DFT results

solid Cd(C8H20N2)(hfac)2 (C8H20N2 has SMILES CCN(C)CCN(C)CC) (molecular crystal, space group P21/c, 4 formula units per primitive cell, an ordered model of a disordered crystal) was studied in rev-vdW-DF2, where its mean distance between bonded cadmium and oxygen atoms equals 2.324 angstrom, its mean distance between bonded cadmium and nitrogen atoms equals 2.366 angstrom, its min. intermol. H-H dist. equals 2.15 angstrom, its shortest intermolecular fluorine–hydrogen contact distance equals 2.41 angstrom and its min. intermol. F-F dist. equals 2.72 angstrom.